MACE-MPA-0 (machine-learned potential) gives Sc2Ca2Sb2P (I4/mmm, No. 139) a lowest optical phonon at the zone centre (negative if imaginary) of 78.39 cm⁻¹.